Within r2SCAN, Hg$_{2}$MgSSe$_{2}$ [Cmc2$_{1}$] is found to have an a-axis lattice constant of 12.76 angstrom, a length of lattice vector b of 7.344 angstrom, a length of lattice vector c of 6.945 angstrom, a mass per unit volume of 6.282 g/cm3 and an average nearest-neighbor distance ⟨d$_{NN}$⟩ of 2.536 angstrom.
B$_{2}$NP [I$\bar{4}$2d] (under biaxial strain of -3.6% in the (001) plane) was studied in r2SCAN, where its a-axis lattice constant equals 3.967 angstrom, its length of lattice vector c equals 8.261 angstrom, its mass per unit volume equals 3.402 g/cm3, its average nearest-neighbor distance ⟨d$_{NN}$⟩ equals 1.684 angstrom, its minimum first-shell coordination distance d$_{min}$ of N equals 1.616 angstrom and its maximum first-shell bond length around nitrogen equals 1.616 angstrom.